Calculated properties

* KLiCu2Te2 (P-3m1): r2SCAN+rVV10 calculated density 5.22 g cm⁻³, energy relative to the most stable decomposition products 46 meV per atom, crystal binding energy relative to isolated atoms 3.27 eV atom⁻¹
* antifluorite Ca2Sn: r2SCAN calculated density 3.08 g cm⁻³, energy relative to the most stable decomposition products 12 meV per atom, crystal binding energy relative to isolated atoms 3.23 eV atom⁻¹ [expt.: Ca2Sn (Pnma): density = 3.47 g/cm³ (single crystal, 273 K)]
* ScRu2Si2 (Pbcm), no spin: r2SCAN calculated density 6.91 g cm⁻³, crystal binding energy relative to isolated atoms 6.04 eV atom⁻¹, N(E_F) 0.65 per eV per atom
* KNaLaNbO5 (P4/nmm): r2SCAN calculated density 4.47 g cm⁻³, crystal binding energy relative to isolated atoms 5.87 eV atom⁻¹
* KHSO4·H2O (P1): r2SCAN+rVV10 calculated density 2.08 g cm⁻³, crystal binding energy relative to isolated atoms 4.02 eV atom⁻¹
* Cd3V2O8 (P-1): r2SCAN calculated density 5.49 g cm⁻³, energy relative to the most stable decomposition products 4 meV per atom, crystal binding energy relative to isolated atoms 4.74 eV atom⁻¹
* CrVMoO6 (Cmmm): r2SCAN+U calculated density 5.27 g cm⁻³, energy relative to the most stable decomposition products 12 meV per atom
* Cs2Co2O5 (P1): r2SCAN+U calculated density 4.04 g cm⁻³, energy relative to the most stable decomposition products 107 meV per atom
* BiNi9TeS8 (P4/mmm): r2SCAN calculated density 6.50 g cm⁻³, energy relative to the most stable decomposition products 42 meV per atom, crystal binding energy relative to isolated atoms 4.09 eV atom⁻¹, N(E_F) 0.48 per eV per atom [expt.: BiNi9TeS8 (tellurohauchecornite, P4/mmm): density = 6.5 g/cm³ (calculated from X-ray cell)]
* BaSrO2 (P6_3/mmc): r2SCAN calculated density 5.68 g cm⁻³, energy relative to the most stable decomposition products 16 meV per atom, crystal binding energy relative to isolated atoms 5.22 eV atom⁻¹
* OsIrB2 (P-6m2): r2SCAN calculated density 15.99 g cm⁻³, energy relative to the most stable decomposition products 31 meV per atom, crystal binding energy relative to isolated atoms 7.14 eV atom⁻¹, N(E_F) 0.31 per eV per atom
* CaTa2O4 (Pmc2_1): r2SCAN calculated density 8.82 g cm⁻³, energy relative to the most stable decomposition products 63 meV per atom, crystal binding energy relative to isolated atoms 7.07 eV atom⁻¹
* paramontroseite VO2: PBE calculated density 4.21 g cm⁻³, energy relative to the most stable decomposition products 44 meV per atom, crystal binding energy relative to isolated atoms 6.18 eV atom⁻¹, N(E_F) 0.52 per eV per atom [expt.: density = 4 g/cm³ (paramontroseite, orthorhombic); VO2 (P21/c): cohesive energy = 5.96 eV per atom (heats of formation)]
* MgNi (P4/mmm): PBE calculated density 4.86 g cm⁻³, energy relative to the most stable decomposition products 54 meV per atom, crystal binding energy relative to isolated atoms 3.27 eV atom⁻¹, N(E_F) 0.38 per eV per atom
* K2FeIO6 (R-3m): r2SCAN+U calculated density 4.44 g cm⁻³, energy relative to the most stable decomposition products 23 meV per atom
* AgAu2I3 (P-42_1m): r2SCAN+rVV10 calculated density 7.68 g cm⁻³, energy relative to the most stable decomposition products 16 meV per atom, crystal binding energy relative to isolated atoms 2.63 eV atom⁻¹
* NaSr3TaAs4 (C2): PBE calculated density 4.64 g cm⁻³, crystal binding energy relative to isolated atoms 3.74 eV atom⁻¹
* NaTaO3 (R-3c): r2SCAN calculated density 7.08 g cm⁻³, crystal binding energy relative to isolated atoms 6.41 eV atom⁻¹ [expt.: NaTaO3 (Pnma): density = 7.127 g/cm³ (single crystal)]
* MgGe(BO3)2 (R-3): r2SCAN calculated density 4.10 g cm⁻³, energy relative to the most stable decomposition products -11 meV per atom, crystal binding energy relative to isolated atoms 5.98 eV atom⁻¹
* VW(BO3)2 (R-3): r2SCAN+U calculated density 6.09 g cm⁻³, energy relative to the most stable decomposition products 13 meV per atom
* SnVO3 (P4mm): r2SCAN+rVV10 calculated density 5.50 g cm⁻³, crystal binding energy relative to isolated atoms 5.53 eV atom⁻¹
* PbAl2O4 (P1): PBE calculated density 4.92 g cm⁻³, energy relative to the most stable decomposition products 33 meV per atom, crystal binding energy relative to isolated atoms 5.62 eV atom⁻¹ [expt.: PbAl2O4 (P21): density = 5640 kg/m³]
* TlYTe2 (P-3m1): r2SCAN+rVV10 calculated density 6.56 g cm⁻³, energy relative to the most stable decomposition products 31 meV per atom, crystal binding energy relative to isolated atoms 4.14 eV atom⁻¹ [expt.: TlYTe2 (α-NaFeO2 type, R-3m): density = 6.49 g/cm³ (X-ray density)]
* hexagonal antiperovskite NaBa3N: r2SCAN calculated density 3.41 g cm⁻³, energy relative to the most stable decomposition products -29 meV per atom, crystal binding energy relative to isolated atoms 2.79 eV atom⁻¹, N(E_F) 0.68 per eV per atom